The recoil ejection of HF from the surface of rearranged form of amorphous HfO2 with F, then modified (added HF: 5.0 per nm²) (1.587 eV of recoil energy imparted along the outward normal to the entire HF moiety, attached via 1 F–Hf bond with its F lying 2.49 Å beneath the topmost atom, 1.19 nm² simulation cell, 0 K, single run) was studied in r2SCAN molecular dynamics (remark: may be off, as the trajectory didn't conserve energy well; a learned potential made the glass), where its maximum attractive force on the departing HF equals 0.74 eV/Å, its Δz of HF at F_max equals 0.390 Å, its emission angle θ with respect to the surface normal as the HF comes clear equals 48 degrees, its in-plane COM kinetic energy of the outgoing HF as it escapes the surface equals 0.27 eV, its rotational and vibrational kinetic energy of HF on leaving the surface equals 0.01 eV and its kinetic energy Ek of the slab as the HF comes free of the surface equals 0.11 eV.